Computed values

| Formula | Symmetry | Theory | N(EF) [per eV per atom] |
|---|---|---|---|
| Ba2Pd4AgGe3 | P-4m2 | DFT (r2SCAN) | 0.50 |
| monoclinic yttrium manganese carbide Y2MnC2 | C2/m, No. 12 | DFT (r2SCAN) | 0.29 |